{"formula": "amorphous In-Ga-Zn-O (In:Ga:Zn = 2:1:3)", "case": "metal atom (of those within 4 Å) whose 1s level changes most at interstitial H (charge +1)", "xc": "LAK on r2SCAN geometries", "remark": "such values missed their lab check; a learned potential made the glass; some sites include a lasting rearrangement of the glass", "arithmetic mean of the unsigned ⁷¹Ga quadrupole couplings C_Q (eQV_zz/h) at 4 such gallium sites [MHz]": 25.2, "absolute ⁷¹Ga C_Q (lowest of 4 sites where that metal is Ga) [MHz]": 20.3, "maximum absolute ⁷¹Ga quadrupolar coupling constant C_Q among 4 sites where that atom is Ga [MHz]": 27.4, "1σ site-to-site scatter of the unsigned ⁷¹Ga quadrupole coupling C_Q (e²qQ/h) for 4 sites where the atom in question is Ga [MHz]": 3.3}
{"formula": "amorphous In-Ga-O with In:Ga = 2:1", "case": "metal atom (of those within 4 Å) whose 1s level changes most at an O vacancy (charge +2)", "xc": "LAK on r2SCAN geometries", "remark": "such values missed their lab check; a learned potential made the glass; some sites aren't minima in HSE06; some sites include a lasting rearrangement of the glass", "arithmetic mean of the unsigned ⁷¹Ga quadrupole couplings C_Q (eQV_zz/h) at 14 such gallium sites [MHz]": 21.7, "absolute ⁷¹Ga C_Q (lowest of 14 sites where that metal is Ga) [MHz]": 9.1, "maximum absolute ⁷¹Ga quadrupolar coupling constant C_Q among 14 sites where that atom is Ga [MHz]": 33.1, "1σ site-to-site scatter of the unsigned ⁷¹Ga quadrupole coupling C_Q (e²qQ/h) for 14 sites where the atom in question is Ga [MHz]": 7.3}